formula & space group & theory & remark & harmonic average of the effective mass of holes over crystal directions [m_0] \\
\hline
strontium lanthanum oxide (Sr$_{3}$La$_{2}$O$_{6}$) & No. 139 & r2SCAN+D3(BJ)-ATM & doubtful & 1.476 \\
BaSrAuP & F-43m & DFT (r2SCAN) & - & 0.261 \\